Q: What does r2SCAN give for MgCd5ZnTe7 (space group R3m)?
A: The volume is 34.1 Å³/atom.